formula; space group; system; functional; work function [eV]
YSc2S4; Cmmm; (111) surface; DFT-r2SCAN; 3.85
In3AgZr4; I4/mmm, #139; (114) surface plane; DFT-r2SCAN; 4.15
AlTiHf; P6_3/mmc, #194; (11-24) surface plane; DFT-r2SCAN; 3.93
Hf2Te3; R-3, #148; (2-1-16) surface plane; DFT-r2SCAN; 3.90
Sc6CN2; C2/m, #12; (100) surface plane; DFT-r2SCAN; 2.69
L12 Zn3Ti; -; (221) surface plane; DFT-r2SCAN; 4.10
Sn2Ni2Mg; Pmmn, #59; (011) surface plane, NM calculation; DFT-r2SCAN; 3.87
Zr2Sc3N4; R-3m, #166; (10-17) surface plane; DFT-r2SCAN; 2.66